r2SCAN meta-GGA run on AgZnAlF6 in P-31c finished: static dielectric constant = 5.9
r2SCAN meta-GGA run on cubic ordered AlSb0.125As0.875 in F-43m, no. 216 finished: Frohlich mass (hole) = 0.52 m_e, Frohlich mass (electron) = 0.27 m_e
r2SCAN+rVV10 and r2SCAN run on monoclinic Ga2AlTe3 in C2/m, no. 12 finished: strongest infrared line = 190 cm-1, strongest infrared line's intensity = 286 km/mol, total infrared intensity = 773 km/mol, highest polar longitudinal frequency = 302 cm-1
r2SCAN + SOC run on hexagonal ScAuGe in P63mc, no. 186 (remark: The undoped crystal's own electrons and holes change the coefficient by 10 μV/K or more up to 10²⁰ per cm³ at 300 K, up to 10²⁰ at 600 K and up to 10²⁰ at 900 K, and the second set's often at heavier doping and lower temperature too. Those values, of which some even have their sign reversed, hang on the overlap, and on giving electrons and holes the same relaxation time. r2SCAN can close a real gap. HSE06 gives these bands no gap) finished: undoped Seebeck coefficient (300 K) = -6 μV/K, undoped Seebeck coefficient (600 K) = 4 μV/K, undoped Seebeck coefficient (900 K) = 13 μV/K
r2SCAN and r2SCAN+rVV10 run on orthorhombic CsHoZnSe3 in Cmcm, no. 63 finished: electronic permittivity = 5.07, ionic permittivity = 5.34, refractive index = 2.25, birefringence = 0.306, reflectance below the gap = 0.148, electronic polarisability = 24.1 Å³ per formula unit
HSE06 + SOC run on orthorhombic BaCaZnSb2 in Cmc21, no. 36 finished: undoped conductivity over relaxation time (300 K) = 0.0011 ×10¹⁸ per Ω m s, undoped conductivity over relaxation time (600 K) = 0.098 ×10¹⁸ per Ω m s, undoped conductivity over relaxation time (900 K) = 0.57 ×10¹⁸ per Ω m s
r2SCAN meta-GGA run on orthorhombic ScGe in Cmcm, no. 63 finished: highest mode slope = 4.4 cm-1/GPa, highest mode Gruneisen parameter = 1.59, least Gruneisen parameter of modes from 50 cm-1 = 1.29, bulk modulus = 97 GPa
r2SCAN meta-GGA run on BiMgO(AsO4) in P-1, at 600 K finished: lattice thermal conductivity = 2.3 W/(m K), isotopically pure lattice thermal conductivity = 2.3 W/(m K), lattice thermal conductivity in 100 nm grains = 1.8 W/(m K), lattice thermal diffusivity = 0.79 mm²/s, isochoric heat capacity = 2.86 MJ/(m³ K), heat capacity weighted anharmonic linewidth percent of frequency = 4.7
r2SCAN meta-GGA run on Zn3Se2S in Cc, at 300 K finished: median free path (heat carriers) = 230 nm, median speed (heat carriers) = 2.5 km/s, median lifetime (heat carriers) = 77 ps
HSE06 + SOC run on K2SrCdSb2 in Pmc21, electrons finished: highest power factor over relaxation time (with a coefficient of at least 100 microvolt per K, 600 K) = 4.1 ×10¹⁰ W/(m K² s), highest power factor over relaxation time (with a coefficient of at least 100 microvolt per K, 900 K) = 11 ×10¹⁰ W/(m K² s)
r2SCAN meta-GGA run on Ir7Si in Fm-3m finished: bulk modulus = 352 GPa
r2SCAN meta-GGA run on hexagonal Y3NiAlS7 in P63, no. 173, at T = 300 K finished: lattice thermal conductivity within one 100 nm grain (a) = 1.2 W/(m K), lattice thermal conductivity within one 100 nm grain (b) = 1.2 W/(m K), lattice thermal conductivity within one 100 nm grain (c) = 2.0 W/(m K)